| Formula | Symmetry | Functional | Result | observed |
|---|---|---|---|---|
| intermetallic Hf2TaOs4In | P4/mmm | r²SCAN | crystallographic density Dx 17.63 g/cm³; energy relative to competing phases 54 meV/atom; cohesive energy 7.39 eV/atom; DOS at the Fermi level 0.04 per eV per atom | - |
| CuScTi2S6 (copper scandium titanium sulfide) | I41/amd | r²SCAN | crystallographic density Dx 3.41 g/cm³; energy relative to competing phases 6 meV/atom; cohesive energy 5.01 eV/atom; DOS at the Fermi level 0.02 per eV per atom | - |
| Pt7IrO15F | P32 | B3LYP | crystallographic density Dx 12.27 g/cm³; energy relative to competing phases 126 meV/atom | - |
| Ag3ZrO4 (silver zirconium oxide) | C2/m | r²SCAN | crystallographic density Dx 6.33 g/cm³; energy relative to competing phases 70 meV/atom; cohesive energy 4.62 eV/atom | - |
| Rb2Sn2O3 (rubidium tin oxide) | R-3m | r2SCAN+rVV10 | crystallographic density Dx 4.79 g/cm³; energy relative to competing phases -53 meV/atom; cohesive energy 4.07 eV/atom | - |
| Na2Tl5Ag3Mg2Hg2S14 | P21 | r²SCAN | crystallographic density Dx 5.24 g/cm³; energy relative to competing phases 27 meV/atom; cohesive energy 2.94 eV/atom | - |
| Ba4Sc3TcO12 | Im-3m | r²SCAN | crystallographic density Dx 5.77 g/cm³; energy relative to competing phases -43 meV/atom; cohesive energy 6.12 eV/atom | - |
| Cs3Ta2As4O12I | R-3 | r²SCAN | crystallographic density Dx 4.88 g/cm³; energy relative to competing phases 55 meV/atom; cohesive energy 4.96 eV/atom | - |
| LaMgAl3C2N2 | C2/m | r²SCAN | crystallographic density Dx 4.34 g/cm³ | - |
| Sc17SnSe18S18 | P1 | r²SCAN | crystallographic density Dx 4.08 g/cm³; energy relative to competing phases 86 meV/atom; cohesive energy 4.77 eV/atom | - |
| Ag3VSe4 (silver vanadium selenide) | P-43m | r2SCAN+rVV10 | crystallographic density Dx 5.09 g/cm³; energy relative to competing phases 66 meV/atom; cohesive energy 3.49 eV/atom | - |
| ScCuSb (scandium copper antimonide) | P3m1 | r²SCAN | crystallographic density Dx 6.56 g/cm³; energy relative to competing phases 87 meV/atom; cohesive energy 4.15 eV/atom; DOS at the Fermi level 0.43 per eV per atom | - |
| Mn5Co3B32 | P2/m | r²SCAN | crystallographic density Dx 4.60 g/cm³; energy relative to competing phases 39 meV/atom; cohesive energy 5.86 eV/atom; DOS at the Fermi level 0.18 per eV per atom | - |
| Hg2Ta2O7 (mercury tantalum oxide) | Fd-3m | r²SCAN | crystallographic density Dx 10.09 g/cm³; energy relative to competing phases -23 meV/atom; cohesive energy 5.49 eV/atom | - |
| SrHf6N4S4 | P2/m | r²SCAN | crystallographic density Dx 9.12 g/cm³; energy relative to competing phases 140 meV/atom; cohesive energy 6.54 eV/atom; DOS at the Fermi level 0.35 per eV per atom | - |
| β-InSe | - | rev-vdW-DF2 | crystallographic density Dx 5.36 g/cm³; energy relative to competing phases -18 meV/atom | density 5.55 g/cm³ (hexagonal) |